Computed values

HSE06 ΔSCF on r2SCAN geometries gives a Ga atom (with a share of the trapped electrons; neighbours O at 1.88, 1.88 and 1.97 Å; nearest metal Zn at 2.51 Å; 1.41 Å from the defect) at an O vacancy (charge 0; the missing O was bonded to 2 Ga and 1 Zn; nearest metals Ga at 1.4 Å, Zn at 1.4 Å, Ga at 2.1 Å, Zn at 3.5 Å and Zn at 3.6 Å) in amorphous phase of InGaZnO4 (3 K/ps quench) (remark: not checked against measurements; a learned potential made the glass) a Ga 2p binding energy relative to the average for gallium in the defect-free film of -0.98 eV.
r2SCAN meta-GGA predicts that the Σ33 (225)[1-10] symmetric tilt grain boundary in rock-salt TiN has a r_void,max (void center to nearest nucleus) of 2.01 angstrom.